{"compound": "Al2PSb", "space_group": "P3m1", "method": "PBEsol0", "computed smallest direct gap [eV]": 1.319}
{"compound": "InScAl2N4", "space_group": "Pm", "system": "using the InGaAl2N4 cell parameters", "method": "mBJ", "mean electron mass [electron masses]": 0.35}
{"compound": "InAlN2", "space_group": "P3m1", "method": "GGA-PBEsol", "volume [Å³ per atom]": 12.9}
{"compound": "simple cubic Si", "method": "GFN1-xTB (tight binding)", "density of states within about 0.2 eV of the Fermi level [states/eV per atom]": 0.630, "mean Fermi velocity [10⁵ m/s]": 8.107}
{"compound": "NiAu4", "space_group": "Im-3m", "method": "GGA-PBEsol", "computed band gap [eV]": 0.00}
{"compound": "wurtzite BAs", "system": "under biaxial strain of -2.4% in the (0001) plane", "method": "MACE-MPA-0 (machine-learned potential)", "energy relative to the unstrained cell [meV/atom]": 17.57, "mean in-plane stress, positive in tension [GPa]": -8.696}
{"compound": "BaSrHf2O6", "space_group": "Fm-3m", "method": "mBJ", "remark": "doubtful: the cell's symmetry or starting geometry may have kept it from a lower structure", "mean electron mass [electron masses]": 0.56}
{"compound": "Pd6Ge2Si", "space_group": "P-6", "method": "GGA-PBEsol", "energy of formation [eV per atom]": -0.64}
{"compound": "CoCuGeSi", "space_group": "Pmc21", "system": "+2.4% [010] uniaxial strain", "method": "GGA-PBEsol", "volume [Å³ per atom]": 13.0}
{"compound": "In2GaAlO6", "space_group": "P-6m2", "system": "under biaxial strain of +1.2% in the (0001) plane", "method": "PBE0@PBE", "computed smallest direct gap [eV]": 4.387}
{"compound": "SnPt3S2Se6", "system": "2D sheet, uniaxially strained by +0.8% along a shortest lattice vector", "method": "GGA-PBEsol", "ionization potential [eV]": 5.54}
{"compound": "AsTaO4", "space_group": "Cmmm", "system": "4.5 GPa", "method": "GGA-PBEsol", "mean electron mass [electron masses]": 0.27}